Simulation summary

At the DFT (PBEsol) level, F in an interstitial site at the commensurate IrAl(110)/TaN(0001) interface, TaN in the WC-type structure with Ta termination (one impurity atom per 1.14 nm², near-coincidence match of 9:16 surface cells, in-plane rotation 5.9°, misfit accommodated by straining TaN -0.4% and -4.2%) (remark: not checked against measurements; an idealized interface, with no sites tried inside the TaN) shows a minimum segregation energy over all sites, referenced to an interstitial site in bulk IrAl (negative = attractive) of -2.66 eV.